Calculations on YIr<sub>2</sub>B<sub>2</sub> (Fddd, no. 70) with mTASK yield a density of states within about 0.2 eV of the Fermi energy of 0.323 states/eV per atom.
With LDA, we obtain for the (110) surface plane of InSn (I4<sub>1</sub>/amd, no. 141) (thickness t = 3.4 Å) (remark: doubtful) a density of states within about 0.2 eV of the Fermi energy of 0.648 states/eV per atom.
With HSE06, we obtain for the (100) surface plane of Y<sub>2</sub>Ge<sub>5</sub> (Pmmn, no. 59) (thickness t = 3.9 Å) a density of states within about 0.2 eV of the Fermi energy of 0.212 states/eV per atom.
Calculations on the (001) surface plane of HfTaSi (I4/mmm, no. 139) (thickness t = 21.7 Å) with PBEsol yield a density of states within about 0.2 eV of the Fermi energy of 0.576 states/eV per atom.
Calculations on MnCu<sub>2</sub>Zn<sub>6</sub> (C2/m, no. 12) with vdW-DF-cx (remark: not the ground state) yield a density of states within about 0.2 eV of the Fermi energy of 0.422 states/eV per atom, a spin polarization near E<sub>F</sub> of -34.84 % and a largest single-site spin moment (m<sub>max</sub>) of 3.172 μB.
Calculations on the (10-11) surface of V2Ru (P-3m1) (10.7 Å film) with r2SCAN yield a density of states within about 0.2 eV of the Fermi energy of 0.863 states/eV per atom.
With rVV10, we obtain for the (110) surface plane of UAu<sub>2</sub>Al<sub>2</sub> (Cmme, no. 67) (thickness t = 4.3 Å) (remark: not the ground state) a density of states within about 0.2 eV of the Fermi energy of 1.198 states/eV per atom and a spin polarization near E<sub>F</sub> of 33.48 %.
With HSE06, we obtain for the (001) surface of LaPd2Au (Pmma) (13.7 Å film) a density of states within about 0.2 eV of the Fermi energy of 0.328 states/eV per atom.
With LDA, we obtain for a thin film exposing the (100) face of YMnPdSi<sub>2</sub> (ca. 8 Å thick) a density of states within about 0.2 eV of the Fermi energy of 0.988 states/eV per atom, a spin polarization near E<sub>F</sub> of -27.31 % and a largest single-site spin moment (m<sub>max</sub>) of 3.000 μB.
Calculations on the (110) surface plane of Ba<sub>5</sub>AuAg<sub>4</sub> (P4/mmm, no. 123) (thickness t = 5.6 Å) with PBEsol (remark: doubtful) yield a density of states within about 0.2 eV of the Fermi energy of 0.812 states/eV per atom.
Calculations on the (100) surface plane of YRhBi<sub>2</sub> (P4/nmm, no. 129) (thickness t = 6.8 Å) with r2SCAN yield a density of states within about 0.2 eV of the Fermi energy of 0.388 states/eV per atom.
Calculations on Sc<sub>6</sub>PdSi<sub>2</sub> (P-62m, no. 189) with r2SCAN+SOC yield a density of states within about 0.2 eV of the Fermi energy of 1.427 states/eV per atom.